Simulation summary

Task: estimate the r2SCAN meta-GGA result for hafnia (HfO2) (P21/c, No. 14) (baddeleyite cell with a < b < c and β = 100°, tensile strain along [10-1] under uniaxial-stress conditions).
Answer: shortest Hf-O distance (among the unstrained crystal's neighbours, at the highest stress) 2.07 Å, longest Hf-O distance (among the unstrained crystal's neighbours, at the highest stress) 2.34 Å, shortest O-O distance (among the unstrained crystal's neighbours, at the highest stress) 2.55 Å and longest O-O distance (among the unstrained crystal's neighbours, at the highest stress) 2.59 Å

Task: estimate the PBE0-D3(BJ) result for gaseous [Hf(OEt)4]2.
Answer: shortest Hf-O distance (centre to ligand) 1.927 Å, longest Hf-O distance (centre to ligand) 2.194 Å, intrinsic atomic orbital charge on the central Hf 1.55 e, Bader charge on the central Hf 2.71 e and distance between the two central atoms 3.544 Å

Q: What does PBE0-D3(BJ) give for gaseous Hf(OMe)3(OtBu)?
A: The shortest Hf-O distance (centre to ligand) is 1.913 Å, the longest Hf-O distance (centre to ligand) is 1.916 Å, the intrinsic atomic orbital charge on the central Hf is 1.56 e and the Bader charge on the central Hf is 2.69 e.

Q: What does PBE0-D3(BJ) give for gaseous Hf(OMe)4(OH2)?
A: The shortest Hf-O distance (centre to ligand) is 1.914 Å, the longest Hf-O distance (centre to ligand) is 2.408 Å, the intrinsic atomic orbital charge on the central Hf is 1.59 e and the Bader charge on the central Hf is 2.70 e.

Task: estimate the ωB97X-D3(BJ) result for gaseous Hf(OMe)4(NHMe2) (name: (dimethylamine)tetramethoxohafnium).
Answer: shortest Hf-O distance (center to ligand) 1.941 Å, longest Hf-O distance (center to ligand) 1.983 Å, Hf-N distance 2.409 Å, smallest N-Hf-O angle 81 degrees, largest N-Hf-O angle 180 degrees and smallest O-Hf-O angle 99 degrees

Task: estimate the PBE0-D3(BJ) result for gaseous [Hf(OMe)4]2.
Answer: shortest Hf-O distance (centre to ligand) 1.927 Å, longest Hf-O distance (centre to ligand) 2.195 Å, intrinsic atomic orbital charge on the central Hf 1.58 e, Bader charge on the central Hf 2.71 e and distance between the two central atoms 3.532 Å